Simulation summary

4H-SiC, As–Cl complex (AsSi–ClC), at h-C and h-Si lattice sites, total magnetization 0 μB for q = 0 and 1 μB for q = -1 / DD-r²SCAN (remark: a lower electronic state was found; depends on the cell's size; the carrier changes its orbital on the way; such barriers missed their lab check, and real ones can be far lower) / Marcus barrier for conduction-band electron capture by the 0 charge state: 0.04 eV
beta-Ga2O3 in C2/m, Ca on Ga's site next to a vacancy of O, on the Ga site with 4 O neighbours at a mean 1.84 Å and the O site with 3 Ga neighbours at a mean 1.91 Å, net spin 2 μB at charge +3 and 1 μB at charge +2 / DFT-r2SCAN (remark: one charge would lose its carrier to a band; from an extrapolated curve; such barriers missed their lab check, and real ones can be far lower) / Marcus barrier for conduction-band electron capture by the +3 charge state: 2.34 eV
Si, As–Si complex (As_Si–Si_i), μ_tot(q = +1) = 0 μB, μ_tot(q = 0) = 1 μB / DFT-r2SCAN (remark: it has rearranged away from the named sites; one vibration describes it poorly; such barriers missed their lab check, and real ones can be far lower) / Marcus barrier for conduction-band electron capture by the +1 charge state: 0.14 eV / classical activation energy for hole capture at charge 0, from the CC diagram: 0.04 eV / Marcus barrier for hole capture in charge state 0: 0.02 eV